At the DFT-PBEsol level, PbMg3S2Se2 [#65] shows a B_0 of 66 GPa.
At the rigid-ion Morse (force field) level, Sn2SiGeO8 [#47] shows a B_0 of 241 GPa.
According to MACE-MPA-0 (machine-learned potential), Pt4SiGe3 [#107] has a B_0 of 159 GPa.
According to DFT-PBEsol, Al4PAsSb2 [#156] has a B_0 of 63 GPa.